{"formula": "reaction Hf(MeCp)(NH)* → Hf(NH)* + (MeCp)* on Hf/N-terminated HfN(100)", "xc": "rev-vdW-DF2", "remark": "close to its periodic image, so may depend on the cell's size", "Hf-C distance in the transition state (breaking bond) [Å]": 3.83, "magnitude of the transition state's imaginary frequency (rigid slab) [cm-1]": 50, "net Bader charge on the adsorbate in the transition state [e]": -0.86, "zero-point correction to the forward barrier [eV]": -0.04}